Calculated properties

Formula & Space group & System & Theory & Remark & Result \\
\hline
Sr2Ca2Bi2S & I4/mmm & - & LDA & without LO-TO splitting & maximum zone-center phonon frequency (no LO-TO splitting) 413 1/cm \\
MgCd3Se2Te2 & Amm2 & - & RS-DDH & - & theoretical minimum direct energy gap 1.803 eV \\
SrCuIn2Ge & I4mm & at the lattice parameters of SrAuIn2Ge & HSE06 & - & DOS near EF (about ±0.2 eV) 0.188 states/eV per atom \\
VPd2 & Immm & [001] axis strained by -2.4%, remaining dimensions unchanged & r²SCAN & - & DOS near EF (about ±0.2 eV) 0.803 states/eV per atom; Fermi-surface average of vF 4.149 10⁵ m/s; E(ε) − E(0) 8.851 meV/atom; stress along the uniaxial loading direction (positive for tension) -8.790 GPa \\
Fe2CoSi & I-4m2 & - & PBEsol+DMFT & - & maximum long-time d-shell magnetic moment in the paramagnetic phase 2.421 μB; highest instantaneous on-site magnetic moment of the d electrons 2.661 μB \\
Ge3Si3C2 & Pmm2 & P = 4.5 GPa & r²SCAN & - & volume 15 Å3/atom \\
CaY2Al9 & R-3m & - & PBEsol & - & volume 20 Å3/atom \\
InGa2P3 & I-4m2 & - & MS2 & - & theoretical minimum direct energy gap 1.665 eV \\
KTlPb2Cl6 & R3 & +1% isotropic strain within the (10-10) plane & PBEsol & - & E(ε) − E(0) 0.408 meV/atom; average in-plane normal stress (+ tensile, − compressive) 0.198 GPa \\
Sc3Se2Te2 & C2/m & - & optB88-vdW & - & DOS near EF (about ±0.2 eV) 0.447 states/eV per atom \\
In2GaAlAs4 & P-4m2 & - & LDA & - & volume 25 Å3/atom \\
CsKF2 & R-3m & - & LDA & - & theoretical minimum direct energy gap 5.943 eV \\
Ta2W3V4 & P-3m1 & - & PBEsol & - & lowest optical-branch frequency at the BZ center (negative for an imaginary mode) 101.6 1/cm; phonon-limited basal-plane resistivity at 300 K 13.24 μΩ·cm; phonon-limited electrical resistivity ρc at 300 K 14.29 μΩ·cm; λe-ph 0.628; 300 K electron mean free path 4.704 nm \\
Ga2O3 & Pbcn & -1% isotropic strain within the (100) plane & PET-OMat-S+D3(BJ) (machine-learned potential) & - & E(ε) − E(0) 1.862 meV/atom; average in-plane normal stress (+ tensile, − compressive) -3.115 GPa \\
GaBP2 & P3m1 & -3% biaxial strain in the (0001) plane & HSE06 & - & theoretical minimum direct energy gap 1.407 eV; E(ε) − E(0) 25.09 meV/atom; average in-plane normal stress (+ tensile, − compressive) -8.978 GPa \\
CaIn2PbCl6 & R3 & - & vdW-DF & - & CBM effective mass 1.28 m0 \\